Computed values

compound, symmetry, method, optical dielectric constant calculated with r2SCAN, measured
Li2MgBr4, #65, r2SCAN meta-GGA, 3.21, -
GeSeS, #14, r2SCAN meta-GGA, 5.42, -
BaGa(BO3)F2, #176, r2SCAN meta-GGA, 2.83, -
ZnGaSbTe, #25, r2SCAN meta-GGA, 10.90, -
PbBe3O4, #40, r2SCAN meta-GGA, 4.25, -
W3TeS5, P-62m, r2SCAN meta-GGA, 11.23, -
Ti4WO11, #11, r2SCAN meta-GGA, 5.73, -
Mg5Ga6SnSe9S6, #157, r2SCAN meta-GGA, 7.06, -
BiSe2, #12, r2SCAN meta-GGA, 14.89, -
Li2AcInSe4, P3121, r2SCAN meta-GGA, 5.59, -
Cs2PdTe2, Immm, r2SCAN meta-GGA, 6.57, -
TlAg3CdTiO6, #188, r2SCAN meta-GGA, 6.22, -
Al2O2(TeO3), #2, r2SCAN meta-GGA, 3.70, -
Zn2InGaAl2Sn2N8, #7, r2SCAN meta-GGA, 5.92, -
LiAgScInO4, #11, r2SCAN meta-GGA, 4.58, -
Ti3Cu4Sn4, #121, r2SCAN meta-GGA, 30.83, -
Na2PtO2, #71, r2SCAN meta-GGA, 4.15, -
ZnTe, #136, r2SCAN meta-GGA, 7.31, "ZnTe (sphalerite, F-43m): electronic permittivity 7.28"
Cs4BaCaH8, Cmmm, r2SCAN meta-GGA, 2.98, -
RaSmCdPSe2, #62, r2SCAN meta-GGA, 7.63, -
Zn3IO5F3, #65, r2SCAN meta-GGA, 3.61, -
Sr3Al(BO3)3, #148, r2SCAN meta-GGA, 3.02, -
AlSi2C2N, Cmc21, r2SCAN meta-GGA, 5.76, -
WMo2Te6, #63, r2SCAN meta-GGA, 15.09, -
Na2CS3, #15, r2SCAN meta-GGA, 3.77, -
MgHgGeSiAsP3, #1, r2SCAN meta-GGA, 10.67, -
ordered Mg0.5Zn0.5O, #129, r2SCAN meta-GGA, 3.81, -
ordered Mg0.5Hg0.5Te, #160, r2SCAN meta-GGA, 8.44, -
Ba2SrAs2, #14, r2SCAN meta-GGA, 6.75, -
Li2HgCl4, #74, r2SCAN meta-GGA, 3.24, -
GaAlSb2, P-4m2, r2SCAN meta-GGA, 12.25, -
Ca5Si2N6, #12, r2SCAN meta-GGA, 4.77, -